First-principles data

formula	system	functional	remark	result
a free-standing (-111) film of 5 cation layers cut from monoclinic (P21/c) HfO2	at +3% biaxial strain, bare	r2SCAN+rVV10	the same calculation in HSE06 missed its lab check; the k-mesh can miss a band edge	E_vac − E_VBM(bulk) averaged over both surfaces 7.10 eV
free-standing (101) slab of polar orthorhombic (Pca21) ZrO2 with 8 cation layers	c-axis polarization, 3 NH3 added to each side of the slab, in-plane cell area 37 Å²	one-shot HSE06 on r2SCAN+rVV10 orbitals and geometries	not checked against measurements; it may have no barrier to the lower form; sensitive to the arrangement of H; only metastable; the k-mesh can miss a band edge	ionization energy at the positive polar face 4.06 eV; ionisation energy I of the surface with negative bound charge 5.92 eV; electron affinity of the positive polar surface 0.71 eV; P− surface electron affinity 2.58 eV; calculated band gap (counting any surface states) 3.35 eV